Q: What does DFT (PBEsol) give for the band of the Ge-B stretch of BH2 bonded to two Ge (mixed with the skeletal bend at Ge bonded to B, Ge and two Si; the lower in wavenumber of 2 such; one mode per cell) at the reacting site after the step BH3(g) → BH2* + H* (at the two atoms of one dimer (bare Ge and bare Ge)) on clean Si(001)-2×1 (2.4 nm² cell) (remark: not checked against measurements; the product may have lower forms; rough, from few k-points)?
A: The infrared intensity (per cell, summed over both in-plane directions) is 17 km/mol.

Task: estimate the DFT (PBEsol) result for the band of the N-C stretch of CH3 bonded to N (mixed with the skeletal bend at Hf bonded to three N and O; N-C stretch of CH2 bonded to C and N; the higher in wavenumber of 2 such; 2 modes per cell) at the reacting site before the step O-H* + O-Hf(NEtMe)3* → (O)2Hf(NEtMe)2* + HNEtMe (earlier: Hf(NEtMe)4 binds at O-H and loses NEtMe as HNEtMe) on SiO2 (amorphous, surface OH: 4.1 nm⁻²) (1.5 nm² surface cell) (remark: not checked against measurements; one small patch, and a learned potential made the glass; rough, from few k-points).
Answer: infrared intensity (per cell, summed over both in-plane directions) 84 km/mol

Q: What does r²SCAN+rVV10 give for the band of the O-H stretch of OH bonded to Hf (one mode per cell) at the reacting site after the step (O)2HfCl2* + H2O → (O)2HfCl(OH)* + HCl (earlier: HfCl4 binds at O-H and loses Cl as HCl, then the grafted group loses Cl as HCl to another O-H) on hydroxylated m-HfO2(-111) surface (OH coverage: 2.3 nm⁻² terminal, 2.3 nm⁻² bridging) (1.3 nm² surface cell) (remark: not checked against measurements; the product may have lower forms)?
A: The infrared intensity (per cell, field normal to the surface) is 11 km/mol.

Q: What does DFT (PBEsol) give for the band of the Si-H stretch of SiH3 bonded to Ge (one mode per cell) at the reacting site before the step SiH3* → SiH* + H2(g) (at two bonded surface atoms (Ge-SiH3 and Ge-H)) on H/Ge(110) (H-capped everywhere but the reacting site) (1.4 nm² surface cell) (remark: not checked against measurements)?
A: The infrared intensity (per cell, field normal to the surface) is 0.5 km/mol.

Q: What does r²SCAN+rVV10 give for the band of the antisymmetric Si-C stretch of CH3 bonded to Si (mixed with the rock of CH3 bonded to Si; one mode per cell) at the reacting site after the step SiMe3(NMe2) → SiMe3* + NMe2* on bare AlN(10-10) (0.9 nm² cell) (remark: not checked against measurements; the product may have lower forms)?
A: The infrared intensity (per cell, field normal to the surface) is 0.0 km/mol.

Q: What does DFT (PBEsol) give for the band of the scissor of SiH2 bonded to I and N (one mode per cell) at the reacting site after the step N-H* + SiH2I2 → N-SiH2I* + HI on β-Si3N4(0001) surface terminated with 6.0 NH2 and 6.0 NH per nm² (1.5 nm² surface cell) (remark: not checked against measurements; the product may have lower forms; rough, from few k-points)?
A: The infrared intensity (per cell, summed over both in-plane directions) is 120 km/mol.

Task: estimate the rev-vdW-DF2 result for the band of the bend of OH bonded to two Al (the 2nd highest in wavenumber of 4 such; 2 modes per cell) at the reacting site before the step O-H* + O-MoF5* → (O)2MoF4* + HF (earlier: MoF6 binds at O-H and loses F as HF) on hydroxylated (0001) surface of α-Al2O3 at a bridging OH coverage of 15.3 nm⁻² (1.4 nm² surface cell) (remark: not checked against measurements).
Answer: infrared intensity (per cell, field normal to the surface) 130 km/mol